Calculated properties

1. rock salt TlI, neutral vacancy on the I sublattice, 32-atom cell, I-rich growth conditions: PBE E_f 2.73 eV
2. KPd2O3 (R-3m, no. 166), neutral vacancy on the O sublattice, 24-atom simulation cell, with respect to the elemental phases: PBEsol E_f 2.26 eV
3. half-Heusler TaRuSb, neutral Sb-on-Ru antisite, 24-atom simulation cell, with respect to the elemental phases: r2SCAN E_f 8.25 eV
4. Mg2GeSiN4 (Pc, no. 7), neutral Ge-on-Mg antisite (site 2 of 2), 32-atom simulation cell, with respect to the elemental phases: PBEsol E_f 4.12 eV
5. NaAlSi (Cmme), neutral Na interstitial, under -1% of biaxial strain in the (110) plane, 24-atom cell, from the pure elements: MACE-MPA-0 (machine-learned potential) (remark: doubtful) E_f 1.00 eV
6. HfZrCN (P3m1, no. 156), neutral vacancy on the N sublattice, 36-atom simulation cell, with respect to the elemental phases: PBEsol E_f 2.64 eV
7. tetragonal PbTiO3 (P4mm), neutral Pb interstitial, 30-atom cell, from the pure elements: PBEsol E_f 7.18 eV
8. Li5CuO2S (P4/mmm, no. 123), neutral vacancy on the S sublattice, 36-atom simulation cell, with respect to the elemental phases: PBE E_f 4.61 eV
9. K3Cl2Br (P-3m1), neutral Br vacancy, 36-atom cell, from the pure elements: MACE-MPA-0 (machine-learned potential) E_f 2.87 eV
10. Fe5CoPd2Ni2 (P2/m, no. 10), neutral Fe-on-Ni antisite, 30-atom simulation cell, with respect to the elemental phases: MACE-MPA-0 (machine-learned potential) E_f 0.32 eV
11. Y2Sc3AlN6 (C2/m), neutral N interstitial, 36-atom cell, from the pure elements: PBE E_f 2.10 eV
12. GeSi2C2Sn (P3m1, no. 156), neutral vacancy on the C sublattice (next to 1 Si), 24-atom simulation cell, with respect to the elemental phases: r2SCAN E_f 1.23 eV
13. Ge2SiN4 (Pm, no. 6), neutral Si-on-Ge antisite (site 2 of 4), 28-atom simulation cell, with respect to the elemental phases: PBE (remark: doubtful: it includes the strain energy of another functional's geometry) E_f -2.75 eV
14. AgAl3 (P-1, no. 2), neutral Al-on-Ag antisite, 32-atom cell, Ag-rich growth conditions: PBE E_f 0.04 eV
15. CV2 (P-3m1, no. 164), neutral interstitial O atom, 27-atom cell, V-rich growth conditions: WC (remark: doubtful: it includes the strain energy of another functional's geometry) E_f -3.31 eV
16. InAlAsP (Pmm2, no. 25), neutral vacancy on the P sublattice, 32-atom simulation cell, with respect to the elemental phases: MACE-MPA-0 (machine-learned potential) E_f 2.56 eV
17. BaSrZrGeO6 (F-43m, no. 216), neutral Sr-on-Ba antisite, 40-atom simulation cell, with respect to the elemental phases: r2SCAN E_f -0.22 eV
18. K2TaNbO6 (P4/mmm), neutral K vacancy, 30-atom cell, from the pure elements: MACE-MPA-0+D3(BJ) (machine-learned potential) E_f 4.13 eV
19. Pt4GeSi3 (Pm, no. 6), neutral interstitial H atom, 32-atom simulation cell, with respect to the elemental phases: r2SCAN E_f 1.43 eV
20. GeSiN2O (Cm, no. 8), neutral Ge-on-Si antisite, 30-atom simulation cell, with respect to the elemental phases: MACE-MPA-0 (machine-learned potential) E_f 2.77 eV
21. LaAlRu (Imma), neutral Al-on-Ru antisite, under +2.25% of biaxial strain in the (001) plane (on the ordered crystal's own axes), 24-atom cell, from the pure elements: PET-MAD-S 1.6 (machine-learned potential) E_f 0.42 eV
22. zinc blende SiSn, neutral interstitial Li atom, 32-atom cell, Sn-rich growth conditions: PBE+rVV10L (remark: doubtful: it includes the strain energy of another functional's geometry) E_f 0.15 eV
23. MoAl2 (P4/mmm), neutral Mo vacancy, under +0.75% of biaxial strain in the (001) plane, 48-atom cell, Mo-rich: r2SCAN E_f 2.13 eV
24. face-centered cubic Ir, neutral interstitial N atom, 27-atom simulation cell, with respect to the elemental phases: PET-OMat-S (machine-learned potential) E_f 3.07 eV